We ran r2SCAN+rVV10 on the band of the bend of SiH bonded to three Si (4 modes per cell) at the reacting site after the step SiH2Cl2(g) → SiH2Cl* + Cl* (at two bonded surface atoms (bare Ge and bare Ge)) on otherwise H-terminated Si(110) (in-plane cell area of 1.3 nm²) (remark: the product may have lower forms) and found that its ω_harm (lowest mode of the band) is 608 cm-1 and its position of the band's highest-lying mode in the harmonic approximation is 641 cm-1.

When an ordered monolayer of the sulfonic acid C4H10O3S (R-SO3H → RSO3* + ½ H2, R = butyl) on bare Co(0001) is calculated with optB88-vdW on rev-vdW-DF2 geometries (remark: not checked against measurements; a small difference, which magnifies errors), the reaction energy ΔE_r per molecule inserted into the monolayer (from 3.17 to 3.81 molecules/nm², negative if downhill) is -1.6 eV and the reaction energy ΔE_r per molecule inserted into the monolayer (from 3.81 to 4.76 molecules/nm², negative if downhill) is -2.3 eV.

We ran rev-vdW-DF2 on HCOO adsorbed on Ru(10-11) (in-plane cell area 0.93 nm²) and found that its electron work function at a surface coverage of 4.3 nm⁻² is 4.19 eV, its mean Bader partial charge summed over each adsorbate, at 4.3 adsorbates per square nanometer is -0.57 e, its electron work function at a surface coverage of 5.4 nm⁻² is 4.00 eV, its mean Bader partial charge summed over each adsorbate, at 5.4 adsorbates per square nanometer is -0.57 e, its electron work function at a surface coverage of 6.5 nm⁻² is 3.83 eV and its mean Bader partial charge summed over each adsorbate, at 6.5 adsorbates per square nanometer is -0.56 e.

When phosphorus incorporated on the hafnium sublattice in monoclinic HfO2 (#14) (spin state with total moment 1 μB for defect charge 0 and 0 μB for defect charge -1) is calculated with DFT-HSE06 (remark: one charge is never the lowest (negative U); the host also self-traps holes; such barriers missed their lab check, and real ones can be far lower), the classical activation energy for hole capture at charge -1, from the CC diagram is 0.57 eV and the Marcus barrier for valence-band hole capture by the -1 charge state is 0.35 eV.

We ran ωB97X-D3(BJ) on gaseous BBr2(SH)⁺ (doublet, cation of: dibromo(sulfanyl)borane) and found that its Hirshfeld charge on B is 0.14 e, its lowest net atomic charge on Br from Hirshfeld population analysis is 0.16 e, its maximum Hirshfeld atomic charge q_max(Br) is 0.22 e, its Hirshfeld charge of the sulfanyl group is 0.48 e, its unpaired spin population on boron from Hirshfeld analysis is 0.02 and its minimum Hirshfeld spin population on any Br atom is 0.00.

We ran rev-vdW-DF2 on the band of the antisymmetric N-H stretch of NH2 bonded to Mo (one mode per cell) at the reacting site after the step O-MoCl4* + NH3 → O-MoCl3(NH2)* + HCl (earlier: MoCl5 binds at O-H and loses Cl as HCl) on (101) surface of α-cristobalite SiO2 with 4.9 Q³ silanols/nm² (in-plane cell area of 1.6 nm²) (remark: not checked against measurements; the product may have lower forms) and found that its per-cell infrared absorption intensity for light polarized normal to the surface is 0.1 km/mol.

When the band of the C-H stretch of CH3 bonded to O (one mode per cell) at the reacting site after the step O-H* + Hf(OMe)4 → O-Hf(OMe)3* + MeOH on hydroxyl-terminated α-Al2O3(0001) (15.3 μ-OH/nm²) (in-plane cell area of 1.4 nm²) is calculated with rev-vdW-DF2 (remark: the product may have lower forms), the mean internuclear distance r of the bonds taking part in the stretch is 1.109 Å.

We ran DFT-r2SCAN on chlorine at an interstitial site in monoclinic Ga2O3 and found that its net atomic charge of Cl from Bader analysis, defect charge state +1 is 0.06 e and its net atomic charge of Cl from Bader analysis, defect charge state -1 is -0.69 e.